DFT results

When gas-phase N<sub>2</sub>⁺ formation via e⁻ + Mo(CO)(N<sub>2</sub>) → Mo(CO) + N<sub>2</sub>⁺ + 2e⁻ is calculated with ωB97M-V//ωB97X-D3(BJ) (remark: not checked against measurements; unsure, as CCSD(T) disagrees; a ground state's spin is unsure), the thermodynamic threshold energy at 0 K is 16.62 eV. When the CuCl⁻ + H dissociation channel of electron attachment to an isolated CuHCl molecule is calculated with B2GP-PLYP-D3(BJ)//ωB97X-D3(BJ) (remark: not checked against measurements), the thermodynamic threshold energy at 0 K is -0.49 eV.